formula  case  functional  remark  result
an isolated pair of neutral In and Ba atoms  lowest electronic state found, classical scattering by the repulsive part of the potential, by centre-of-mass energy  scalar-relativistic CCSD(T)  not checked against measurements  transport cross-section σ_tr at E = 100 eV 5.97 Å²; transport cross-section σ_tr at E = 300 eV 3.73 Å²; transport cross-section σ_tr at E = 1000 eV 2.11 Å²; transport cross-section σ_tr at E = 3000 eV 1.13 Å²
an isolated pair of neutral S and Ba atoms  lowest electronic state found, classical scattering by the repulsive part of the potential, by centre-of-mass energy  scalar-relativistic ωB97M-V  not checked against measurements  transport cross-section σ_tr at E = 100 eV 4.79 Å²; transport cross-section σ_tr at E = 300 eV 2.83 Å²; transport cross-section σ_tr at E = 1000 eV 1.37 Å²; transport cross-section σ_tr at E = 3000 eV 0.658 Å²
an isolated pair of neutral S and Cr atoms  lowest electronic state found, classical scattering by the repulsive part of the potential, by centre-of-mass energy  scalar-relativistic MP2  not checked against measurements  transport cross-section σ_tr at E = 100 eV 3.00 Å²; transport cross-section σ_tr at E = 300 eV 1.83 Å²; transport cross-section σ_tr at E = 1000 eV 0.895 Å²; transport cross-section σ_tr at E = 3000 eV 0.405 Å²
two-atom system of uncharged Zn and Lu in free space  lowest electronic state found, classical scattering by the repulsive part of the potential, by centre-of-mass energy  scalar-relativistic MP2  not checked against measurements; less sure, as one determinant describes the pair poorly  transport cross-section σ_tr at E = 100 eV 4.28 Å²
two-atom system of uncharged Rh and Os in free space  lowest electronic state found, classical scattering by the repulsive part of the potential, by centre-of-mass energy  scalar-relativistic r2SCAN  not checked against measurements  transport cross-section σ_tr at E = 100 eV 4.81 Å²; transport cross-section σ_tr at E = 300 eV 3.31 Å²; transport cross-section σ_tr at E = 1000 eV 1.99 Å²; transport cross-section σ_tr at E = 3000 eV 1.13 Å²
two-atom system of uncharged Ar and Ru in free space  lowest electronic state found, classical scattering by the repulsive part of the potential, by centre-of-mass energy  scalar-relativistic MP2  not checked against measurements; less sure, as one determinant describes the pair poorly  transport cross-section σ_tr at E = 100 eV 3.85 Å²; transport cross-section σ_tr at E = 300 eV 2.39 Å²; transport cross-section σ_tr at E = 1000 eV 1.27 Å²; transport cross-section σ_tr at E = 3000 eV 0.621 Å²
two-atom system of uncharged He and Os in free space  lowest electronic state found, classical scattering by the repulsive part of the potential, by centre-of-mass energy  scalar-relativistic CCSD(T)  not checked against measurements  transport cross-section σ_tr at E = 100 eV 1.68 Å²; transport cross-section σ_tr at E = 300 eV 0.903 Å²; transport cross-section σ_tr at E = 1000 eV 0.394 Å²; transport cross-section σ_tr at E = 3000 eV 0.159 Å²
two-atom system of uncharged K and Sr in free space  lowest electronic state found, classical scattering by the repulsive part of the potential, by centre-of-mass energy  scalar-relativistic r2SCAN  not checked against measurements  transport cross-section σ_tr at E = 100 eV 4.53 Å²; transport cross-section σ_tr at E = 300 eV 2.58 Å²; transport cross-section σ_tr at E = 1000 eV 1.24 Å²; transport cross-section σ_tr at E = 3000 eV 0.592 Å²
two-atom system of uncharged Co and Nb in free space  lowest electronic state found, classical scattering by the repulsive part of the potential, by centre-of-mass energy  scalar-relativistic ωB97M-V  not checked against measurements  transport cross-section σ_tr at E = 100 eV 3.57 Å²; transport cross-section σ_tr at E = 300 eV 2.33 Å²; transport cross-section σ_tr at E = 1000 eV 1.35 Å²; transport cross-section σ_tr at E = 3000 eV 0.718 Å²
two-atom system of uncharged O and Ta in free space  lowest electronic state found, classical scattering by the repulsive part of the potential, by centre-of-mass energy  scalar-relativistic CCSD(T)  not checked against measurements  transport cross-section σ_tr at E = 100 eV 2.70 Å²; transport cross-section σ_tr at E = 300 eV 1.71 Å²; transport cross-section σ_tr at E = 1000 eV 0.907 Å²; transport cross-section σ_tr at E = 3000 eV 0.441 Å²
two-atom system of uncharged He and Xe in free space  lowest electronic state found, classical scattering by the repulsive part of the potential, by centre-of-mass energy  scalar-relativistic LDA  the same calculation in r2SCAN missed its lab check on noble gases' repulsion below 80 eV  transport cross-section σ_tr at E = 100 eV 2.02 Å²; transport cross-section σ_tr at E = 300 eV 0.992 Å²; transport cross-section σ_tr at E = 1000 eV 0.387 Å²; transport cross-section σ_tr at E = 3000 eV 0.143 Å²
two-atom system of uncharged Y and Te in free space  lowest electronic state found, classical scattering by the repulsive part of the potential, by centre-of-mass energy  scalar-relativistic LDA  not checked against measurements  transport cross-section σ_tr at E = 100 eV 5.59 Å²; transport cross-section σ_tr at E = 300 eV 3.44 Å²; transport cross-section σ_tr at E = 1000 eV 1.88 Å²; transport cross-section σ_tr at E = 3000 eV 0.999 Å²
two-atom system of uncharged H and Sb in free space  lowest electronic state found, classical scattering by the repulsive part of the potential, by centre-of-mass energy  scalar-relativistic MP2  not checked against measurements  transport cross-section σ_tr at E = 100 eV 1.18 Å²; transport cross-section σ_tr at E = 300 eV 0.550 Å²; transport cross-section σ_tr at E = 1000 eV 0.204 Å²; transport cross-section σ_tr at E = 3000 eV 0.0654 Å²
an isolated pair of neutral F and Na atoms  lowest electronic state found, classical scattering by the repulsive part of the potential, by centre-of-mass energy  scalar-relativistic LDA  not checked against measurements  transport cross-section σ_tr at E = 100 eV 1.84 Å²; transport cross-section σ_tr at E = 300 eV 0.920 Å²; transport cross-section σ_tr at E = 1000 eV 0.405 Å²; transport cross-section σ_tr at E = 3000 eV 0.156 Å²
an isolated pair of neutral Sb and Te atoms  lowest electronic state found, classical scattering by the repulsive part of the potential, by centre-of-mass energy  scalar-relativistic CCSD(T)  not checked against measurements  transport cross-section σ_tr at E = 100 eV 5.81 Å²; transport cross-section σ_tr at E = 300 eV 3.74 Å²
two-atom system of uncharged Cl and Rb in free space  lowest electronic state found, classical scattering by the repulsive part of the potential, by centre-of-mass energy  scalar-relativistic CCSD(T)  not checked against measurements  transport cross-section σ_tr at E = 100 eV 4.25 Å²; transport cross-section σ_tr at E = 300 eV 2.46 Å²; transport cross-section σ_tr at E = 1000 eV 1.16 Å²